Task: estimate the rev-vdW-DF2 result for Hf(NH)I3 adsorbed on Hf/N-terminated HfN(100) (remark: this method missed its lab check; the program warned about an electronic state).
Answer: formation energy relative to Hf(s), HI(g), NH3(g) and H2(g) -9.03 eV

Task: estimate the PBE0-D3(BJ) on r2SCAN+rVV10 geometries result for one CO molecule in hydrogenated amorphous silicon nitride (SiN:H) with 20% H (modelled as Si44N62H26) (at one cell's lowest site, centred 2.91 Å from the nearest atom of the undisturbed glass, closest contact C to H 2.39 Å) (remark: not checked against measurements; the glass is a bond-switching model; for the intact gas, which may also react with the glass).
Answer: dissolution energy (referenced to the free gas, negative if favorable) -0.45 eV

Task: estimate the DFT-PBEsol result for Y-doped antipolar orthorhombic Pbca ZrO2 with 12.5% Y on the cation sites and 3.12% charge-compensating O vacancies on the O sites (fully relaxed, single Zr28Y4O62 SQS) (remark: not checked against measurements; a more distorted form of the stress-free polar phase is lower).
Answer: relative energy (polar Pca2_1 phase = 0) -15.0 meV per formula unit

Q: What does DFT (r2SCAN) give for a free-standing 0.83 nm thick (010) film of NiSi (Pnma) (5 atomic layers, 300 K, current along [100]) (remark: not checked against measurements)?
A: The width-normalized ballistic conductance is 5.54 G₀/nm, the specific ballistic conductance G_b/A is 0.514 ×10¹⁵ S/m², the ballistic conductance per unit area relative to bulk is 0.795 and the bulk-normalized conductivity (CRTA, same τ as bulk) is 0.515.